Calculated properties

We ran DFT-PBEsol on the (10-10) surface of NiCuSn2 [P-3m1] (13.9 Å film) and found that its specific surface energy is 1.17 J/m².
We ran DFT-PBEsol on CdZn3S4(010) surface [Cm] (slab thickness = 3.9 Å) and found that its specific surface energy is 0.37 J/m².